Compound & System & Method & Pt 4f7/2 binding energy (referenced to the Fermi level, calibrated to one measured line) [eV] & Pt 4f7/2 binding energy shift relative to the substrate peak [eV] & Pt 4f7/2 XPS shift due to initial-state effects, measured from the substrate's own peak [eV] & Relaxation contribution to the Pt 4f7/2 chemical shift with respect to the substrate peak [eV] \\
\hline
bare Pt(111) & surface Pt atom (bonded to 9 Pt, and to O of the adsorbate; level with the adsorbate-free surface's top heavy atom; one of 2 alike) beside intact adsorbed OH, coverage 0.94 per nm² & r2SCAN ΔSCF on r2SCAN+rVV10 geometries & 71.13 & 0.07 & -0.01 & 0.08 \\